crystal & symmetry & system & theory & calculated maximum bandgap in the neighbourhood of the Fermi energy [eV] & calculated E$_{gap}$ (HOMO-LUMO) [eV] \\
\hline
NaScBi2O6 & R3 & neutral Sc-on-Bi antisite (site 2 of 2), 30-atom cell & RS-DDH & 2.452 & 2.452 \\